We ran DFT (PBEsol) on Cs₂MnF₅ in P4/mmm, No. 123 and found that its largest atomic spin magnetic moment is 3.283 μB.
When Hf₂AlC MAX phase in P6₃/mmc, No. 194 is calculated with hybrid DFT (HSE06), the wavenumber of the lowest-lying optical phonon at the Brillouin zone centre (negative if imaginary) is 54.64 cm-1.
When GeGaSbSe in P3m1, No. 156 is calculated with SevenNet-l3i5+D3(BJ) (machine-learned potential), the formation energy is -0.19 eV per atom.
When Ni₂Au in I4/mmm, No. 139 is calculated with DFT (PBEsol), the C12 is 160.7 GPa, the C13 is 186.2 GPa, the C33 is 207.1 GPa, the C44 is 109.2 GPa, the largest atomic spin magnetic moment is 0.564 μB and the isotropic Poisson ratio (VRH) is 0.366.